{"formula": "Zn2Ni3Mn", "sg": "P4/mmm, No. 123", "case": "Al(Zn), sublattice concentration 1/8", "xc": "PET-OMat-S (machine-learned potential)", "energy of substitution [eV]": -0.83}